Crystal  Symmetry  System  Method  High-frequency dielectric constant with the band gap corrected to the HSE06 value  Static relative permittivity ε<sub>r</sub> with the bandgap opened to match HSE06
LiNbO3-type zinc metagermanate  R3c  carriers: electrons  PBEsol, with the gap widened to HSE06's  4.2  19.6